Computed values

According to HSE06, AsO2 (P21) has a calculated least direct gap of 5.41 eV and a calculated band gap with spin-orbit coupling of 5.33 eV.

At the r2SCAN+rVV10 level, As4 Cd1 Hg1 (Pc, monoclinic) shows a volume of 27.0 Å³/atom.